Calculated properties

LAK on r2SCAN geometries gives an In atom (bonded to 5 O; 2.12 Å from the defect) at an O vacancy (charge +2; the missing O was bonded to 3 In; nearest metals In at 2.1 Å, In at 2.4 Å, In at 2.5 Å, Ga at 3.1 Å and Zn at 3.5 Å) in amorphous In-Ga-Zn oxide (In:Ga:Zn = 5:1:3) (remark: such values missed their lab check, which had only other elements; a learned potential made the glass) a quadrupole coupling constant C_Q of ¹¹⁵In of -129 MHz.
DFT-LDA gives rutile TiO2 with 1 Al for Ti and 1 F for O in 8 formula units (lowest arrangement found, (110) film clamped to the lattice of SnO2, space group P1, the ideal rutile cell's axes a ≤ b, single domain at 0 K and fixed strain) (remark: the same calculation in r2SCAN+rVV10 missed its lab check; the cell is polar, so this may be a frozen ferroelectric's response; undoped rutile TiO2 comes out much too soft) an orientationally averaged static dielectric constant of 51.2, a static relative permittivity along the film normal of 37.1, a total (electronic + ionic) dielectric constant along a of 58.5, a static dielectric tensor component ε_bb of 52.8 and a static k value in the c direction of 42.3.
HSE06 (relaxed in HSE06) gives the N_O defect in a-In-Ga-Zn-O with a cation ratio of In:Ga:Zn = 2:1:1 (at an O site originally bonded to Ga at 1.86 Å, Ga at 1.88 Å, Zn at 2.10 Å, In at 2.14 Å) (remark: a learned potential made the glass; not checked against measurements, and a related check on crystals missed; one site in one model) a correlation energy U of -0.95 eV.
harmonic transition-state theory on RPBE//rev-vdW-DF2 gives the reaction CH3CH2CH2CH2* → CH3CH2CH2CH* + H* on Ru/Si-terminated CsCl-type RuSi(110) a log10 k_f(200 °C) in s⁻¹ of 4.1, a log10 k_f(300 °C) in s⁻¹ of 5.6, a log10 k_f(400 °C) in s⁻¹ of 6.7 and a log₁₀(k_−1/s⁻¹), reverse step, per site with θ = 1 for each reacting adsorbate, T = 300 °C of 9.9.